With r2SCAN+rVV10//rev-vdW-DF2, we obtain for CH<sub>3</sub>CH<sub>2</sub>CH<sub>2</sub>CH(ads) on Ir(211) (remark: the same calculation in rev-vdW-DF2 missed its lab check) a formation energy relative to CH<sub>4</sub>(g) and H<sub>2</sub>(g) of 1.75 eV. Calculations on tetragonal HfO<sub>2</sub> (P42/nmc) (film constrained in plane to the (101) net of the polar phase, biaxially strained by -1%, in its own energetically favored orientation) with PBEsol (remark: the same calculation in r2SCAN+rVV10 missed its lab check; functionals disagree widely) yield a ⟨ε^S⟩, static relative permittivity of 64.0, a static relative permittivity perpendicular to the film plane, strain held fixed, 4-fold axis inclined about 45° to the normal of 60.3, a smallest principal component of the clamped static dielectric tensor of 17.8, a middle eigenvalue of the static dielectric tensor at fixed strain of 78.1 and a largest eigenvalue of the static dielectric tensor at fixed strain of 96.1. With LC-ωPBE-D3(BJ)/SMD//B3LYP-D4, we obtain for the aqueous cleavage of the Si-Si bond of SiH2(SiH3)-SiH3 (a cluster model of silicon) by NH3 (3 further explicit waters, etchant at 1 mol/L, direct path with no adduct) (remark: this method missed its lab check) a Gibbs free energy of the reactant complex relative to the separated reactants at 25 °C of 30.8 kJ/mol, a free energy ΔG at 25 °C of the first activated complex, in which Si-N forms as Si-Si breaks, taking the separated reactants as zero of 155.8 kJ/mol, a free energy at 25 °C of the bond-cleaved intermediate with a new group on the centre, relative to the isolated reactants of 151.5 kJ/mol, a G(TS2, 2 H transfers) − G(separated reactants) at 25 °C of 157.4 kJ/mol and a Gibbs free energy change from the separated reactants to the product complex at 25 °C of -17.3 kJ/mol. Calculations on an N(Si)2 dangling-bond defect near the Si(001)/Si<sub>3</sub>N<sub>4</sub> interface (4.4 Å into the amorphous Si3N4 from interface 1, total charge 0, reaction: N• + H2 → N-H + H) with LC-ωPBE + transition-state theory with a kT/h prefactor (remark: one path at one site in one model; the products have a lower arrangement; not checked against measurements) yield a log10 of the ZPE-corrected reverse rate constant in s⁻¹ at 125 °C of 4.8 and a log10 of the ZPE-corrected reverse rate constant in s⁻¹ at 400 °C of 8.3. Calculations on B interstitial at the 1/2⟨111⟩ screw dislocation in Ta (space group Im-3m) (dislocation with b = 1/2⟨111⟩ lying along ⟨111⟩, defect–image distance 8.5 Å along the line) with PBEsol yield a B nearest-neighbour distance at the dislocation core of 2.26 Å, a q_Löwdin(B) at the dislocation core of -0.82 e, a separation between the most favourable binding site and the centre of the dislocation core of 1.7 Å and a ΔV/V (Voronoi) of its most favorable site in the clean core of 1.8 %. Calculations on an interface-adjacent O vacancy in the SiO<sub>2</sub>/4H-SiC(11-20) heterostructure (z = 2.0 Å into a-SiO<sub>2</sub> (z = 0 at interface 1), bonding neighbors: 2 Si) with HISS (remark: one site in one model; a metastable level in HSE06; the same calculation in HSE06 missed its lab check) yield a Fermi level above the 4H-SiC VBM at which charge states +2 and +1 have equal formation energy of 0.16 eV and a Fermi level above the 4H-SiC VBM at which charge states +1 and 0 have equal formation energy of 0.19 eV. Calculations on a vacancy of Ge next to interstitial F in zinc-blende SiGe (space group F-43m) (an ordered alloy, in its lowest form at each charge) with DD-r2SCAN (remark: the spin is unsure; not checked against measurements) yield a lowest eigenvalue of the elastic dipole tensor in charge state -1, with the Fermi level at the VBM (positive for lattice expansion) of -4.6 eV, an intermediate principal component of the defect elastic dipole in charge state -1, Fermi energy at the valence-band maximum, positive for a defect that expands the host of -4.4 eV and a P<sub>1</sub> in the -1 charge state for E<sub>F</sub> = E<sub>v</sub> (elastic dipole principal values ordered P<sub>1</sub> ≥ P<sub>2</sub> ≥ P<sub>3</sub>, positive for dilatation of the crystal) of 5.8 eV. Calculations on free-standing 2H-WS<sub>2</sub> monolayer with Ag at the W site with HSE06 (remark: not checked against measurements) yield an E<sub>form</sub> (neutral, vs. fcc Ag and bcc W) of 7.11 eV. Calculations on a B atom (bonded to 3 F, and to O of the surface) of intact adsorbed BF3 on surface-hydroxylated (0001) α-Al<sub>2</sub>O<sub>3</sub> (areal density of bridging OH = 15.3 nm⁻²) (0.73 nm⁻² coverage) with HSE06 ΔSCF on r2SCAN+rVV10 geometries (remark: its lab check passed, but had no case like this) yield a B 1s BE (vs. E<sub>vac</sub> of the adsorbate-free surface, one-point calibration to experiment) of 198.64 eV. With HISS, we obtain for amorphous indium gallium zinc oxide (In:Ga:Zn = 10:1:1 in atomic ratio) with interstitial chlorine (E<sub>F</sub> at the CBM, referenced to ½Cl<sub>2</sub>) (remark: a learned potential made the glass; not checked against measurements) a site-to-site variation (standard deviation) of ΔH<sub>f</sub> for the defect with charge -1 of 0.45 eV. Calculations on an O atom (bonded to 1 Ga and 2 Zn; to 2 Ga and 1 Zn without the defect; 3.55 Å from the defect) at interstitial H (charge -1; as a hydroxyl; nearest metals Zn at 2.3 Å, In at 2.6 Å, Zn at 2.9 Å, In at 2.9 Å and Ga at 2.9 Å) in amorphous InGaZnO4 of low density (5.53 g/cm³) with r2SCAN (remark: not checked against measurements; a learned potential made the glass; metals trap two of the electrons, and in HSE06 such forms are almost never as stable as charge +1; without the cell's charged background, about 0.2 eV higher per unit of positive charge; with the core hole its sign may differ) yield an initial-state chemical shift of the O 1s binding energy from its mean in the defect-free film of -0.78 eV and an initial-state ΔBE(O 1s) vs. the same atom without the defect of -0.51 eV. Calculations on a Pd vacancy in Pd<sub>2</sub>Al<sub>3</sub> (space group P-3m1) with PBEsol + transition-state theory with r2SCAN vibrations (remark: the same calculation in r2SCAN missed its lab check on diffusion in compounds; a lower path may exist) yield a log10(D<sub>defect</sub>,c / cm² s⁻¹) at 300 °C of -21.2. Calculations on gaseous CF2ClI (name: chlorodifluoroiodomethane) with ωB97X-D3(BJ) yield a C–F interatomic distance (central atom to ligand) of 1.337 Å, a C–Cl interatomic distance of 1.756 Å, a C–I interatomic distance of 2.132 Å, a Cl–C–F angle of 109 °, a Cl–C–I angle of 112 ° and a ∠F–C–F of 108 °. With LAK + Boltzmann transport with a constant mean free path, we obtain for Heusler LuCu<sub>2</sub>In (space group Fm-3m) (after r2SCAN structural relaxation) (remark: the same calculation in r2SCAN missed its lab check; the mean Hall coefficient's sign depends on the scattering that is assumed) a low-field ordinary Hall constant at 295 K (positive if hole-like) of 1.53 ×10⁻¹⁰ m³/C. With ωB97M-V//ωB97X-D3(BJ), we obtain for the gas-phase dissociation TaEtCl4⁺ → TaCl4⁺ + C2H5 (remark: not checked against measurements) a D(0 K) of 0.69 eV. Calculations on dissociative ionization of gaseous Zr(OH)<sub>3</sub> by electron impact to give Zr(OH)<sub>2</sub> + OH⁺ + 2 e⁻ with ωB97M-V//ωB97X-D3(BJ) (remark: not checked against measurements; a ground state's spin is unsure) yield a thermochemical threshold E<sub>th</sub>(0 K) of 18.72 eV. Calculations on Al_Zr in the TiN(001)–m-ZrO<sub>2</sub>(010)–TiN(001) capacitor stack with 5.5 surplus O per nm² (distance to the outermost electrode plane 5.9 Å, interface 1, in ZrO<sub>2</sub> (monoclinic), coordination 7 O, sheet density 9.2×10¹³ cm⁻²) with r2SCAN (remark: one site in one model; not checked against measurements) yield a ΔH<sub>f</sub> at the electrode Fermi level vs. fcc Al and hcp Zr of 2.32 eV. Calculations on P on Si's site next to interstitial O in alpha-quartz SiO2 (space group P3221) (charge +1, C1 symmetry, local vibrational mode: the 2nd highest of 2, shared by the defect's P and O, in a phonon gap) with RPBE at r2SCAN's lattice (remark: its lab check passed, but had no case like this) yield a harmonic wavenumber of 883 cm⁻¹. Calculations on a surface Mo atom (bonded to 10 Mo, and to N of the adsorbate; 0.1 Å above the adsorbate-free surface's top heavy atom) beside intact adsorbed HNMe2 on bare Mo(110) (coverage 0.89 per nm²) with r2SCAN on r2SCAN+rVV10 geometries yield a Bader charge on Mo in the ground state of 0.20 e and an atoms-in-molecules (AIM) charge on Mo with the core vacancy present and its charge counted of -0.24 e. With RPBE//rev-vdW-DF2, we obtain for the reaction cyclo[C(CH2CH3)CH2CH2CHCH]* → EtCpH* + H* on Al/Co-terminated CoAl(110) (EtCpH: 1-ethylcyclopentadiene) an intrinsic activation energy of the surface step, from the adsorbed reactant of 0.59 eV. Calculations on an isolated Sn⁰–Pb⁰ atom pair (spin-polarized (unrestricted), lowest state found) with scalar-relativistic MP2 (remark: unlike r2SCAN's) yield a net number of unpaired electrons at 2.2 Å of 0.00. Calculations on polar o-ZrO<sub>2</sub> with 6.25% of the cations replaced by Sc and 1.56% of the O sites left vacant as compensation ((001) film, equibiaxial strain -3%, one SQS realization (Zr<sub>30</sub>Sc<sub>2</sub>O<sub>63</sub>), lowest unconstrained path found for polarization switching in 32 f.u.) with PBEsol (remark: not checked against measurements; the path passes a structure below both polar states) yield a barrier height for polarization switching of 21.3 meV per formula unit. With r2SCAN, we obtain for a freestanding (001) thin film (t = 0.59 nm) of TaAs (space group I4<sub>1</sub>md) (thickness: 4 atomic layers, termination: asymmetric (Ta on top), temperature: 300 K, transport axis: in-plane <100> with the higher conductance) (remark: not checked against measurements; magnetic here, unlike the bulk, perhaps spuriously) a ballistic Landauer conductance per width of 4.46 G₀/nm, an area-normalized ballistic conductance of 0.590 ×10¹⁵ S/m², a ballistic conductance per unit area relative to bulk of 14.5, a CRTA conductivity divided by the bulk value at identical τ of 10.5 and a ratio of majority-spin to total ballistic conductance of 62 %. Calculations on the reaction Si3H8* → SiH3SiH2SiH2* + H* on Si-terminated TiSi(210) (axes b < c < a) with RPBE//rev-vdW-DF2 (remark: an adsorbate has partly split; it probably has a faster way to split) yield an intrinsic activation energy of the surface step, from the adsorbed reactant of 0.27 eV. Calculations on trimethylaluminium adsorbed on a full inhibitor layer of butanethiol (bound by BuSH → C4H9* + S* + ½ H2; 2.7 per nm²), less one molecule per cell, on pristine W(110) (1.48 nm² supercell) with optB88-vdW//r2SCAN+rVV10 (remark: not checked against measurements) yield an adsorption energy of the intact molecule, negative when bound of -1.56 eV. Calculations on CCHCHCHC* dissociation to CHCHC* + CHC* on NiSi<sub>2</sub>(111)-Si with optB88-vdW//rev-vdW-DF2 (remark: not checked against measurements; the surface itself rearranges) yield a ΔE<sub>rxn</sub> (species adsorbed separately) of 0.44 eV. With ωB97M-V//ωB97X-D3(BJ), we obtain for the gas-phase reaction PtCl2(CO)2 + CH3OH → Pt(CH3O)Cl(CO)2 + HCl (remark: this method missed its lab check on activation energies; one step's saddle wasn't found in DFT) a relative enthalpy ΔH of the singlet TS in step 1 of 2 at 298 K (separated reactants as zero) of 87.4 kJ/mol. Calculations on the reaction Ru(tmm)(CO)3 → C7H5O3Ru* + H* (by C-H scission, and then H2O leaves to the gas, taking the surface's OH with it; Ru(tmm)(CO)3 = tricarbonyl(trimethylenemethane)ruthenium) on w-CoO(0001) with a bridging OH density of 5.7 × 10¹⁴ cm⁻² (Co native oxide model) (1.40 nm² supercell) with HSE06-D3(BJ)//r2SCAN+rVV10 (remark: not checked against measurements) yield a reaction energy from the separated reactants to the adsorbed products, with the surface annealed of -0.21 eV, a ΔE, separated reactants → separated products, annealed surface of 1.16 eV and an energy of desorption of the volatile product of 1.38 eV. Calculations on the dissociation of adsorbed CCCHCHCHCHCHO into adsorbed CCCHCHCHCHCO and H on Cu(111) with RPBE//rev-vdW-DF2 (remark: not checked against measurements) yield a ΔE<sub>rxn</sub> (species adsorbed separately) of 0.00 eV. With ωB97X-D3(BJ), we obtain for the pre-reactive complex of MoO<sub>2</sub>I<sub>2</sub> and NH<sub>3</sub> in their gas-phase addition to form Mo(NH<sub>2</sub>O)(OH)I<sub>2</sub> (calculated as a singlet) an entropy with respect to the infinitely separated reactants (298 K, 1 bar) of -144.8 J/(mol K), a Mo···N separation in the additional bonding contact between the reactants of 2.28 Å, a bond order (Mayer) of the additional Mo···N bonding interaction between the reactants of 0.44 and a net Hirshfeld charge on the first reactant moiety of -0.27 e. Calculations on Ta<sub>3</sub>B<sub>2</sub> (space group P4/mbm) (after r2SCAN structural relaxation) with LAK + Boltzmann transport with a constant relaxation time (remark: the same calculation in r2SCAN missed its lab check on Hall coefficients for a constant mean free path) yield an ordinary R<sub>H</sub> (B ∥ a, B → 0, 295 K) of 1.59 ×10⁻¹⁰ m³/C, a low-field ordinary Hall coeff. (295 K, B ∥ c, n-type negative) of 5.17 ×10⁻¹⁰ m³/C and an ordinary Hall effect (OHE) coefficient averaged over orientations at 295 K (weak field, negative for electrons) of 2.78 ×10⁻¹⁰ m³/C. Calculations on a Si atom (in H5NSi3; bonded to H and N, and to 3 Co of the surface) of reacted trisilylamine (split into H8NSi3 (on Co) and H (on Co)) on bare Co(0001) surface (1.19 nm⁻² coverage) with r2SCAN+rVV10 (remark: other products may be lower) yield a bond distance R(Si–H) of 1.48 Å, a bond distance R(Si–N) of 1.79 Å, a min. Si-Co bond length (to surface) of 2.27 Å, a longest Si–Co bond length to the surface of 2.66 Å and a z coordinate relative to the highest non-hydrogen atom of the slab without adsorbate of 2.0 Å.